{"formula": "clinopyroxene CaFeGe₂O₆", "xc": "r2SCAN+U", "calculated least direct gap [eV]": 1.48}
{"formula": "YTi₀.₂₅Mn₀.₇₅O₃", "sg": "Pnma", "case": "disordered solid solution", "xc": "r2SCAN+U", "mixing energy [meV/atom]": -40.1, "interaction parameter [eV per shared site]": -1.069, "net spin moment [μB/atom]": 0.65, "density [g/cm³]": 5.48, "volume above Vegard's law [%]": 0.8}
{"formula": "SrAs", "sg": "P6̄2m", "case": "(101̄0) facet, terminated by Sr over 2 As, Sr and Sr₂As₂", "xc": "r2SCAN+rVV10", "surface energy [J/m²]": 1.03}
{"formula": "HfGeTe₄", "sg": "Cmc2₁", "case": "V_Ge⁰, Ge-rich", "xc": "r2SCAN+rVV10", "formation energy [eV]": 1.43}